{"formula": "tetragonal Zr5Ru", "sg": "P4/mmm, no. 123", "case": "Mössbauer hyperfine parameters of 99Ru", "xc": "r²SCAN", "isomeric shift of ruthenium referred to Ru metal [mm/s]": -0.03, "nuclear quadrupole coupling constant of ruthenium [mm/s]": -0.01}
{"formula": "monoclinic K2LiTe2", "sg": "C2/m, no. 12", "xc": "r2SCAN+rVV10", "dNN(Li–Te) [Å]": 2.72, "Te–Te nearest-neighbor distance [Å]": 2.85, "dNN(K–Te) [Å]": 3.36, "dNN(K–Li) [Å]": 3.53}